DFT results

A C atom (bonded to 1 B at 1.66 Å and 3 Si at 1.88 to 1.98 Å; bonded to the added B; 1.3 Å into the 4H-SiC from the interface at the Si face (0001) of 4H-SiC) at a Si dangling bond (backed by three C) with B in place of the Si (charge 0; 1.2 Å into the 4H-SiC from the interface at the Si face (0001) of 4H-SiC) in a stack of SiO₂/4H-SiC (polar faces) was studied in PBEsol ΔSCF on HSE06 geometries (remark: atoms' shifts narrowly missed their lab check; one small model of the interface), where its C 1s binding energy minus its average over interior sites of the 4H-SiC without the defect equals 0.38 eV, its C 1s core-level shift in the initial-state approximation, relative to the average for atoms inside the 4H-SiC in the absence of the defect equals 0.36 eV and its core-hole relaxation contribution to the C 1s chemical shift vs. the defect-free 4H-SiC interior average equals 0.02 eV.